DFT results

When a substitutional tantalum impurity at the calcium site (Ta$_{Ca}$) (14-fold site) in Ca$_{5}$As$_{3}$ (calcium arsenide) in P6$_{3}$/mcm (site fraction 1/20) is calculated with DFT (PBEsol), the substitution energy E$_{sub}$ is 3.66 eV.